Simulation summary

Y₄GePTe₂ in P2/m, #10 | PET-OMat-S (machine-learned potential) | E_f: -1.42 eV atom⁻¹
Al2Ga2S5Se in C2 | SevenNet-l3i5 (machine-learned potential) | lowest optical phonon frequency at Γ (imaginary shown as negative): 66.42 cm-1